Within HSE06, the (110) surface plane of TiIr4Al5 in P4/mmm, #123 (8.3 Å film) is found to have a calculated E_gap of 0.00 eV. LaRh3In4 in Im-3m, #229 was studied in LDA+SOC, where its calculated E_gap equals 0.00 eV. Within HSE06, Sc4C3 in I-43d, #220 is found to have a calculated E_gap of 1.04 eV. The (110) surface plane of ZrTaC in C2/m, #12 (6.1 Å film) was studied in r²SCAN+SOC, where its calculated E_gap equals 0.00 eV. ScPd4Ga2Al in R-3m was studied in HSE12, where its calculated E_gap equals 0.00 eV. Within HSE06, the (11-20) surface plane of La2RuAlO6 in R-3, #148 (8.3 Å film) is found to have a calculated E_gap of 1.95 eV. Within HSE12s+SOC, the (100) surface of Sr2HfS4 in Pbam (18.2 Å film) is found to have a calculated E_gap of 2.46 eV. Within TASK, the (110) surface plane of CaC4O4 in I41/amd, #141 (7.3 Å film) is found to have a calculated E_gap of 4.30 eV.